First-principles data

HSE06 ΔSCF on r2SCAN+rVV10 geometries predicts that a C atom (in CH3; bonded to 3 H, and to C of the surface) of reacted AlMe2Cl (split into CH2AlCl (on C), CH3 (on C) and H (on C)) on bare (100) face of diamond, reconstructed 2×1 with symmetric dimers (θ = 0.99 nm⁻²) (remark: not checked against measurements; other products may be lower) has a ΔBE(C 1s) vs. C bonded to 3 H and Al in AlMe2Cl(g) of 0.46 eV.
r2SCAN gives a Zn atom (bonded to 4 O; 2.62 Å from the defect) at interstitial H (charge -1; as a hydroxyl; nearest metals Zn at 2.6 Å, In at 2.7 Å, In at 3.0 Å, In at 3.1 Å and In at 3.1 Å) in amorphous 2:1:1 indium-gallium-zinc oxide (remark: such values missed their lab check; a learned potential made the glass; metals trap two of the electrons, and in HSE06 such forms are almost never as stable as charge +1; includes a lasting rearrangement of the glass) a ⁶⁷Zn C_Q of 18.3 MHz and an asymmetry η_Q of the quadrupole coupling tensor of 0.79.
r2SCAN ΔSCF on r2SCAN+rVV10 geometries predicts that a Cl atom (in Cl2Si; bonded to Si; accepting an H bond from O; Cl-Si 2.19 Å) of the adsorbed product of the step O-H* + O-SiCl3* → (O)2SiCl2* + HCl (earlier: SiCl4 binds at O-H and loses Cl as HCl) on surface-hydroxylated (0001) α-Al2O3 (areal density of bridging OH = 15.3 nm⁻²) (θ = 0.73 nm⁻²) (remark: not checked against measurements; the product may have lower forms) has a Cl 2p3/2 XPS chemical shift referenced to the Cl atom bonded to Si in the free SiCl4 molecule of -3.32 eV, a Cl 2p3/2 CLS in the initial-state approximation, relative to Cl bonded to Si in isolated SiCl4 molecules of -2.18 eV and a final-state component ΔE_final of the Cl 2p3/2 shift from Cl bonded to Si in SiCl4 gas of -1.14 eV.
rev-vdW-DF2 predicts that a 3-atom Fe cluster on bare GaN(10-10) (lowest form found, unreacted with the surface) (remark: the same calculation in r2SCAN+rVV10 missed its lab check; a cluster changed between flat and heaped in this method) has an E_form per atom (vs. bulk metal) of 1.54 eV and a mean adsorption energy per atom relative to free atoms (positive = exothermic) of 3.49 eV.